Simulation summary

- Cu$_{2}$CdSnO$_{4}$ (C2/m, monoclinic): DFT-PBE shortest distance from Cu to its first shell of neighbours 1.865 Å, longest distance from Cu to its first shell of neighbours 1.875 Å